Computed values

When the manganese zinc tin oxide MnZnSn2O6 (R3) is calculated with PBE, the volumetric mass density is 6.177 g/cm^3, the avg. NN distance rNN is 2.070 Å, the a-axis lattice constant is 5.406 Å, the c-axis length is 14.46 Å and the average distance from the Sn site to its 6 nearest neighbors is 2.114 Å.

When Hg5SSe4 (I-4m2) is calculated with PBEsol, the volumetric mass density is 7.928 g/cm^3, the avg. NN distance rNN is 2.630 Å, the a-axis lattice constant is 4.316 Å, the c-axis length is 30.37 Å and the average distance from the Hg site to its 4 nearest neighbors is 2.639 Å.

We ran LDA on ordered GaP0.4As0.4Sb0.2 (R3m) and found that its volumetric mass density is 5.110 g/cm^3, its avg. NN distance rNN is 2.394 Å, its a-axis lattice constant is 3.970 Å, its c-axis length is 48.71 Å and its average distance from the Ga site to its 4 nearest neighbors is 2.435 Å.

We ran r2SCAN on fluorite-type PtSn2 and found that its volumetric mass density is 10.52 g/cm^3, its avg. NN distance rNN is 2.810 Å, its a-axis lattice constant is 6.488 Å and its average distance from the Sn site to its 4 nearest neighbors is 2.810 Å. Experimentally, it has a = 6.425 Å (fluorite type).

When the Fe-Rh compound Fe3Rh (Fm-3m) is calculated with PBEsol, the volumetric mass density is 9.245 g/cm^3, the avg. NN distance rNN is 2.508 Å, the a-axis lattice constant is 5.792 Å and the average distance from the Rh site to its 8 nearest neighbors is 2.508 Å.

We ran PBEsol on CrSe (P63/mmc) (remark: not the ground state) and found that its volumetric mass density is 6.436 g/cm^3, its avg. NN distance rNN is 2.567 Å, its a-axis lattice constant is 3.675 Å, its c-axis length is 5.778 Å and its average distance from the Se site to its 6 nearest neighbors is 2.567 Å. When it is measured, the density is 6.1 g/cm³ (hexagonal, 298 K) and a = 3.68, c = 6.02 Å (NiAs type, given for 50-53.5 at% Se).

We ran LDA on the lead niobium titanium oxide Pb2NbTiO6 (P4/mmm) and found that its volumetric mass density is 8.747 g/cm^3, its avg. NN distance rNN is 2.114 Å, its a-axis lattice constant is 3.955 Å, its c-axis length is 7.903 Å and its average distance from the Nb site to its 6 nearest neighbors is 1.984 Å.

When Sc2CS (P3m1) is calculated with PBEsol, the volumetric mass density is 2.859 g/cm^3, the a-axis lattice constant is 3.765 Å and the mean distance between the Sc site and its first-shell neighbors is 2.192 Å.